Computed values

compound; case; method; remark; length of the shortest adsorbate-to-surface Zn-Sr bond [angstrom]; length of the shortest adsorbate-to-surface C-Sr bond [angstrom]; length of the shortest adsorbate-to-surface Zn-O bond [angstrom]; largest Zn-C bond length change upon adsorption [angstrom]
ZnEt2 adsorbed on bare tetragonal SrTiO3(001), SrO-ended; not dissociated, surface concentration 0.83E14 cm-2; r2SCAN+rVV10; the real surface's reconstruction is left out; 3.21; 2.99; 1.96; 0.078